Simulation summary

[PET-OMat-S (machine-learned potential)] WMoRuCo3 in R3m (remark: without LO-TO splitting): maximum zone-center phonon frequency (no LO-TO splitting) = 383 1/cm